compound	space group	case	theory	remark	result
MoPt2	Immm, #71	(100) face, 6.9 Å film	DFT (r2SCAN)	-	surface energy per unit area 2.6 J m-2
Sr2AlGeAs	P-1, #2	neutral Ge-on-Al antisite defect (Ge(Al)), 30-atom cell, from the pure elements	DFT-PBEsol	-	E_form 0.4 eV
Sc2Se2Te	Immm, #71	-	DFT (r2SCAN)	-	formation energy per atom -1.8 eV/atom
La3IrAu	Cmcm, #63	-	DFT (r2SCAN)	-	mean atomic volume 30 Å^3/atom
Ti3AlO	Cmcm, #63	(110) face, 11.6 Å film	DFT (LDA)	doubtful: it includes the strain energy of another functional's geometry	surface energy per unit area 2.4 J m-2
TiPdAl	P63/mmc	(10-10) surface, 7.7 Å film	hybrid DFT (HSE06)	doubtful: it includes the strain energy of another functional's geometry	surface energy per unit area 2.1 J m-2
2H-tungsten disulfide	P6_3/mmc, #194	ultrathin sheet, 2 layers	r2SCAN+rVV10	doubtful	electron band mass 0.30 mₑ
CuAgMoTe4	P222, #16	-	DFT (LDA)	doubtful: it includes the strain energy of another functional's geometry	mixing enthalpy with respect to P-42m Cu2MoTe4 and P-42m Ag2MoTe4 0.356 meV/atom
K5LiSbAs	R3m, #160	-	optB86b-vdW	-	formation energy per atom -0.4 eV/atom
NaCd4P3	R-3m, #166	(11-20) face, 6.5 Å film	hybrid DFT (HSE06)	-	E_vac − E_VBM 5.0 eV
Hf2Ti4In3	C2/m, #12	(100) face, 6.9 Å film	vdW-DF-cx	doubtful: it includes the strain energy of another functional's geometry	surface energy per unit area 2.0 J m-2
ScAgP2Se6	P-31c, #163	ultrathin sheet, 2 layers	HISS	-	calculated energy band gap 3.0 eV
Y3NiSn5	P-62m, #189	-	DFT (r2SCAN)	-	formation energy per atom -0.6 eV/atom
LaScZn2	P4/mmm	(110) surface, 9.7 Å film	DFT-PBEsol	-	work function Φ 3.3 eV
BaPt2As2	I4/mmm, #139	-	DFT (r2SCAN)	-	electronic DOS in a window of about ±0.4 eV centered on the Fermi energy 0.407 states/eV per atom
CrNbCN	R3m, #160	neutral N-on-C antisite defect (N(C)), 28-atom cell	DFT-PBEsol	-	electronic DOS in a window of about ±0.4 eV centered on the Fermi energy 0.443 states/eV per atom; near-EF spin polarization 15.22 %; M_tot per cell 12.44 μ_B; maximum atom-resolved spin moment 1.747 μ_B